First-principles data

Within r2SCAN, an O atom (neighbours Ga at 1.88 Å (which has 4 O), In at 2.04 Å (4 O), In at 2.07 Å (5 O); 2.35 Å from the defect) at an O vacancy (charge +2; the missing O was bonded to 2 In and 1 Ga; nearest metals In at 2.1 Å, In at 2.5 Å, Ga at 2.6 Å, Ga at 3.2 Å and Zn at 3.6 Å) in a-InGaZnO$_4$ (low density, 5.53 g/cc) (remark: such values missed their lab check; a learned potential made the glass; includes a lasting rearrangement of the glass) is found to have a C_Q(¹⁷O) of 6.00 MHz and an EFG asymmetry parameter η of 0.81.